Computed values

| compound | symmetry | functional | calculated band-gap energy [eV] |
|---|---|---|---|
| Zr2Pd2GaSb | R3m | r2SCAN meta-GGA | 0.67 |
| BiAlO3 | Cm | HSE06 hybrid DFT | 3.19 |
| LaN | Pnma | HSE06 hybrid DFT | 0.87 |
| SrGd2TlN | P4/mmm | r2SCAN meta-GGA | 0.00 |